{"compound": "[Zr(OH)2(H2O)6]²⁺ in aqueous solution", "system": "DD-8 geometry, singlet", "method": "B3LYP-D4/C-PCM with 12 explicit outer waters", "mean bond length from Zr to hydroxide [Å]": 2.070, "mean bond length from Zr to water [Å]": 2.302, "mean number of hydrogen bonds donated to the outer waters": 11, "mean number of hydrogen bonds accepted from the outer waters": 3}
{"compound": "triply charged cation [Zr(OH)(H2O)6]³⁺ in water", "system": "heptacoordinate PBP geometry, S = 0", "method": "B3LYP-D4/C-PCM with 12 explicit outer waters", "remark": "a structure keeps a stray imaginary mode", "mean bond length from Zr to hydroxide [Å]": 1.955, "mean bond length from Zr to water [Å]": 2.236, "mean number of hydrogen bonds donated to the outer waters": 12.5, "mean number of hydrogen bonds accepted from the outer waters": 1}
{"compound": "aqueous [Zr(OH)5(H2O)]⁻", "system": "octahedral, singlet", "method": "B3LYP-D4/C-PCM with 12 explicit outer waters", "mean bond length from Zr to hydroxide [Å]": 2.089, "mean bond length from Zr to water [Å]": 2.346, "mean number of hydrogen bonds donated to the outer waters": 6.5, "mean number of hydrogen bonds accepted from the outer waters": 8}